dissociation of MoO2(NH)Br* into MoO2Br* and NH* on Mo/N-terminated β-Mo2N(001) | rev-vdW-DF2 | length of the breaking Mo-N bond in the transition state: 3.19 angstrom | magnitude of the imaginary frequency at the transition state in the rigid-slab approximation: 144 cm⁻¹ | q_ads(TS), net Bader charge: -1.78 e | zero-point energy correction to the forward activation energy: -0.06 eV
the reaction MoO(N(CH3)2)* → MoO* + N(CH3)2* on Mo(111) | rev-vdW-DF2 | length of the breaking Mo-N bond in the transition state: 3.71 angstrom | magnitude of the imaginary frequency at the transition state in the rigid-slab approximation: 35 cm⁻¹ | q_ads(TS), net Bader charge: -1.03 e | zero-point energy correction to the forward activation energy: -0.03 eV